1T-ZrSe2, H interstitial, in the growth that favours it most by r²SCAN+rVV10 with HSE06 band edges -> formation energy with Fermi level in mid gap 1.28 eV
4H-SnS2, H interstitial, in the growth that favours it most by r²SCAN+rVV10 with HSE06 band edges (remark: further charges may be stable) -> formation energy with Fermi level in mid gap 0.55 eV
Al2Cs3Sb3 (P21/m, monoclinic), Cr at the Al position, in the growth that favours it most by r²SCAN+rVV10 with HSE06 band edges (remark: further charges may be stable) -> formation energy with Fermi level in mid gap 0.64 eV
Bi4Au3Sm3 (I-43d, cubic), Ba at the Au position, in the growth that favours it most by r²SCAN+rVV10 with HSE06 band edges -> formation energy with Fermi level in mid gap 5.46 eV
CaC2O4 (Pmna, orthorhombic), N at the O position, site 8i at 0.18 0.05 0.39, in the growth that favours it most by r²SCAN with HSE06 band edges -> formation energy with Fermi level in mid gap 3.13 eV
BiAsO4 (P21/c, monoclinic), Si at the As position, in the growth that favours it most by r²SCAN with HSE06 band edges (remark: further charges may be stable) -> formation energy with Fermi level in mid gap 0.36 eV
Sn8Ba13Si6As22 (I-42m, tetragonal), H interstitial, in the growth that favours it most by r²SCAN+rVV10 with HSE06 band edges -> formation energy with Fermi level in mid gap 1.07 eV
Cu2HgSnS4 (I-42m), Cu vacancy, in the growth that favours it most by r²SCAN with HSE06 band edges -> formation energy with Fermi level in mid gap 0.55 eV
Ga3Al2P3S3 (Pmm2), Mg on Ga's site, site 2h at 0.5 0.17 0.49, in the growth that favours it most by r²SCAN with HSE06 band edges -> formation energy with Fermi level in mid gap 1.19 eV
hexagonal Al4SiC4, N at the C position, site 2b at 1/3 2/3 0.98, in the growth that favours it most by r²SCAN with HSE06 band edges (remark: further charges may be stable) -> formation energy with Fermi level in mid gap -0.51 eV
Zn2MgTe3 (Cc, monoclinic), antisite Zn on the Mg sublattice, in the growth that favours it most by r²SCAN+rVV10 with HSE06 band edges -> formation energy with Fermi level in mid gap -0.04 eV
Sr2LaGaO5 (Fmmm), N on O's site, site 16m at 0 0.15 0.15, in the growth that favours it most by r²SCAN with HSE06 band edges -> formation energy with Fermi level in mid gap 1.31 eV
BiTlS2 (R-3m, rhombohedral), Pb at the Tl position, in the growth that favours it most by r²SCAN+rVV10 with HSE06 band edges -> formation energy with Fermi level in mid gap 0.02 eV
Cu3AsS4 (Pmn21, orthorhombic), Nd at the Cu position, site 2a at 0 0.16 0, in the growth that favours it most by r²SCAN with HSE06 band edges (remark: further charges may be stable) -> formation energy with Fermi level in mid gap 2.87 eV
La10Se19 (P42/n, tetragonal), F at the Se position, site 2a at 0.25 0.25 0.25, in the growth that favours it most by r²SCAN+rVV10 with HSE06 band edges (remark: further charges may be stable) -> formation energy with Fermi level in mid gap 0.92 eV
In2Ag2SeS3 (C2, monoclinic), Sn at the In position, in the growth that favours it most by r²SCAN+rVV10 with HSE06 band edges (remark: further charges may be stable) -> formation energy with Fermi level in mid gap 0.30 eV